r2SCAN on HSE06 geometries predicts that an oxygen divacancy in A-type lanthanum oxide (charge -2, spin 1, on the O site with 6 La at a mean 2.73 Å and the O site with 4 La at a mean 2.39 Å, about Cs symmetry, nucleus: La with 5 O at 2.35 to 2.88 Å, 3.81 Å from the atom with the most spin, mean of 2 alike) (remark: hardly checked against measurements for such a metal; the orbital term is left out, and may be large; the isotropic part lacks core polarization) has an isotropic HFCC for lanthanum-139 of 1.90 MHz and an anisotropic HF constant b of ¹³⁹La (defined by A∥ = a + 2b) of 8.78 MHz.